With DFT-HSE06, we obtain for a phosphorus-on-oxygen substitution in rhombohedral YOF (R$\bar{3}$m, rhombohedral) a minimum P–Y interatomic distance in charge state -1 of 2.49 Å and a displacement of P from the lattice site in charge state -1 of 0.38 Å.